At the mBJ level, VNO in P2_1/c (remark: doubtful) shows an electron effective mass m* of 2.75 mₑ.

According to BLYP, rubidium oxide (RbO) in Immm has an electron effective mass m* of 0.73 mₑ.

According to HSE06+D3(BJ), ZrSn3S7Se in P3m1 has an electron effective mass m* of 0.54 mₑ.

According to AM05, magnesium orthogermanate (Mg2GeO4) in I-42m has an electron effective mass m* of 0.38 mₑ.